At the DFT (LDA) level, trigonal TiPtSe4 [P-3m1] (+2% biaxial strain in the (0001) plane, other dimensions held) shows a mean density of states in a window of roughly ±0.2 eV centred on EF of 0.314 states/eV per atom. At the DFT (r2SCAN) level, tetragonal Si5C3Ge2 [I-4m2] (+3% biaxial strain in the (001) plane, other dimensions held) shows a mean density of states in a window of roughly ±0.2 eV centred on EF of 0.097 states/eV per atom, an E(ε) − E(0) of 21.12 meV atom⁻¹ and a direction-averaged in-plane stress σip (positive for tension) of 7.737 GPa. According to DFT-PBEsol, CoCuGe2 [Pmn21] has a mean density of states in a window of roughly ±0.2 eV centred on EF of 0.464 states/eV per atom. At the r²SCAN+rVV10 level, tetragonal Pd5CaSe [P4/mmm] shows a mean density of states in a window of roughly ±0.2 eV centred on EF of 0.362 states/eV per atom, a Voigt–Reuss–Hill shear modulus of 41.71 GPa, a Young's modulus (Voigt–Reuss–Hill average) of 112.8 GPa, an elastic constant C11 of 170.4 GPa, an elastic constant C12 of 116.6 GPa and an elastic constant C13 of 97.92 GPa. At the DFT (r2SCAN) level, hexagonal CrPtAs [P-62m] (remark: doubtful) shows a mean density of states in a window of roughly ±0.2 eV centred on EF of 0.245 states/eV per atom and a spin polarization around the Fermi energy of -3.86 %. According to DFT-PBE, a two-dimensional structure of TaAsCl (+0.8% uniaxial strain along a shortest lattice vector) (remark: doubtful: the cells may differ in a second way, such as a distortion that only some of them made, so their differences needn't come from the stated change) has a mean density of states in a window of roughly ±0.2 eV centred on EF of 0.472 states/eV per atom, an E(ε) − E(0) of -2.438 meV atom⁻¹ and a uniaxial membrane stress (negative in compression) of -1.726 N/m. According to DFT (r2SCAN), tetragonal NdPd2Si2 [I4/mmm] (+2.4% biaxial strain in the (001) plane, other dimensions held) has a mean density of states in a window of roughly ±0.2 eV centred on EF of 0.689 states/eV per atom, a spin polarization around the Fermi energy of 17.20 % and a max. atomic spin moment ms of 2.814 Bohr magnetons. At the DFT (LDA) level, TiTaSiGe [Pmm2] shows a mean density of states in a window of roughly ±0.2 eV centred on EF of 0.550 states/eV per atom. At the DFT-PBEsol level, tetragonal BaCuTiO4 [I4mm] (at 4 GPa) shows a mean density of states in a window of roughly ±0.2 eV centred on EF of 0.091 states/eV per atom. At the DFT-PBEsol level, trigonal SnGe3 [P3m1] shows a mean density of states in a window of roughly ±0.2 eV centred on EF of 0.087 states/eV per atom. According to rev-vdW-DF2, monoclinic SnReSe4 [P2/m] (remark: doubtful: the run may have ended in a false, metastable or unconverged electronic or spin state) has a mean density of states in a window of roughly ±0.2 eV centred on EF of 0.674 states/eV per atom, a spin polarization around the Fermi energy of 16.73 % and a max. atomic spin moment ms of 0.716 Bohr magnetons. According to LDA+SOC, hexagonal AgAl [P-6m2] has a mean density of states in a window of roughly ±0.2 eV centred on EF of 0.249 states/eV per atom and an average band velocity magnitude at EF of 9.541 10⁵ m/s. According to DFT-PBEsol, orthorhombic TaW3Si3Ge [Pmm2] (-1.6% biaxial strain in the (100) plane) has a mean density of states in a window of roughly ±0.2 eV centred on EF of 0.539 states/eV per atom, an E(ε) − E(0) of 7.954 meV atom⁻¹ and a direction-averaged in-plane stress σip (positive for tension) of -4.907 GPa. At the LAK level, orthorhombic VNbO4 [Cmmm] (+2% biaxial strain in the (100) plane) shows a mean density of states in a window of roughly ±0.2 eV centred on EF of 0.459 states/eV per atom, a spin polarization around the Fermi energy of 98.76 % and a max. atomic spin moment ms of 1.800 Bohr magnetons. According to DFT-PBE, ZrNb7 [P2/m] has a mean density of states in a window of roughly ±0.2 eV centred on EF of 1.544 states/eV per atom. According to DFT-PBE, TaCu [R-3m] has a mean density of states in a window of roughly ±0.2 eV centred on EF of 0.761 states/eV per atom and an average band velocity magnitude at EF of 5.429 10⁵ m/s.